DFT results

BaCoN (space group Cmcm) | DFT (r2SCAN) | formation enthalpy: -0.54 eV atom⁻¹
Bi2RuO5 (space group P1) | r²SCAN+rVV10 | formation enthalpy: -1.27 eV atom⁻¹
BaCuGaP2 (space group Cccm) | DFT (r2SCAN) | formation enthalpy: -0.73 eV atom⁻¹
BaYGaTe4 (space group Pnma) | DFT (r2SCAN) | formation enthalpy: -1.34 eV atom⁻¹
Zn3MoO6 (space group P3) | DFT (r2SCAN) | formation enthalpy: -1.79 eV atom⁻¹
TaCN3 (space group Cmc21) | r²SCAN+rVV10 | formation enthalpy: -0.49 eV atom⁻¹
WMo2N (space group P21/m) | DFT (r2SCAN) | formation enthalpy: -0.24 eV atom⁻¹
Sn7Se50 (space group P1), ISPIN = 1 | r²SCAN+rVV10 | formation enthalpy: -0.15 eV atom⁻¹